First-principles data

[BEEF-vdW + harmonic transition-state theory on rescaled rev-vdW-DF2 geometries and vibrations] B out-diffusion at the stepped Mo(321) surface, 1.8 B/nm², most stable site at 2.15–4.3 Å depth → most stable site at depth ≤ 2.15 Å (remark: not checked against measurements): decimal logarithm of the rate constant k in reciprocal seconds at 200 °C = 0.0, decimal logarithm of the rate constant k in reciprocal seconds at 300 °C = 2.3, decimal logarithm of the rate constant k in reciprocal seconds at 400 °C = 3.9
[transition-state theory on r2SCAN+rVV10] HfSiO4 glass, reaction Hf-O + H2O → Hf-OH + H-O of one molecule with one Hf-O bond, single typical site, bond length 1.98 Å, target Hf coordination: 6 O, leaving O coordination: 1 Si and 1 Hf, angle to the bond at O: 134° (remark: not checked against measurements; a learned potential made the glass; other bonds change too; the search is unsure in glasses with a metal; includes the molecule's move from another atom, where it may react more easily; the attacked bond doesn't fully break; no tunnelling or back reaction): log10 of the rate constant in s⁻¹ from the pre-reaction complex at 400 °C = 0.3, log10 of the rate constant in s⁻¹ from the pre-reaction complex at 900 °C = 5.7
[rev-vdW-DF2 + harmonic transition-state theory] outward diffusion of H at the Si-terminated IrSi(011) surface, axes b < a < c, the most weakly bound atom of an adsorbed layer of 10.2 H atoms/nm² (8 per cell), with the others left on the surface, from its most stable site 2.15 to 4.3 Å deep to that up to 2.15 Å deep, no tunneling (remark: not checked against measurements; a whole plane shifted sideways, so it may depend on the slab's size): decimal logarithm of the rate constant k in reciprocal seconds at 200 °C = 7.4, decimal logarithm of the rate constant k in reciprocal seconds at 300 °C = 8.3, decimal logarithm of the rate constant k in reciprocal seconds at 400 °C = 9.0
[r2SCAN+rVV10 + harmonic transition-state theory on rescaled rev-vdW-DF2 geometries and vibrations] near-surface O diffusion into the Al-terminated Al3Ta(110) slab, O at 1.4 at./nm², from its strongest binding site on the surface to its strongest within 2.15 Å below it (remark: not checked against measurements): decimal logarithm of the rate constant k in reciprocal seconds at 200 °C = -18.0, decimal logarithm of the rate constant k in reciprocal seconds at 300 °C = -12.6, decimal logarithm of the rate constant k in reciprocal seconds at 400 °C = -8.8
[rev-vdW-DF2 + harmonic transition-state theory] inward diffusion of H at the Cu(111) surface, 2.0 H atoms/nm², from its most stable site up to 2.15 Å deep to that 2.15 to 4.3 Å deep, no tunneling: decimal logarithm of the rate constant k in reciprocal seconds at 200 °C = 8.7, decimal logarithm of the rate constant k in reciprocal seconds at 300 °C = 9.4, decimal logarithm of the rate constant k in reciprocal seconds at 400 °C = 9.9
[transition-state theory on ωB97M-V//PBE0-D3(BJ) with Lindemann falloff] the gas-phase reaction SiH2Br2 → SiBr2 + H2 (remark: this method missed its lab check on main-group rates): log10 of the rate constant in s⁻¹ at 300 °C in 100 Pa of N2 = -13.2
[transition-state theory on r2SCAN-D4//PBE0-D3(BJ) with Lindemann falloff] gas-phase reaction SiH3N(C(CH3)(NCH3))(CH3) → SiHN(C(CH3)(NCH3))(CH3) + H2 (remark: the same calculation in ωB97M-V missed its lab check on main-group rates): log10 of the rate constant in s⁻¹ at 300 °C in 100 Pa of N2 = -6.1
[transition-state theory on r2SCAN+rVV10] amorphous SiCN:H with a hydrogen content of 39 at.% (simulation cell Si36N22C28H54), reaction Si-CH3 + H2S → Si-SH + CH4 of one molecule with one Si-CH3 bond, site selected as typical, Si–C distance 1.86 Å, first shell of 2 N and 2 C for the attacked Si, 3 H and 1 Si for the leaving C, Si–C–neighbor angles 110°, 111°, 112° (remark: not checked against measurements; the glass is a bond-switching model; may be several orders of magnitude too high; no tunnelling or back reaction): log10 of the rate constant in s⁻¹ from the pre-reaction complex at 25 °C = -25.6, base-10 logarithm of the per-bond reaction rate in s⁻¹ under equilibrium with the gas phase (p = 1 bar, T = 25 °C) = -30.6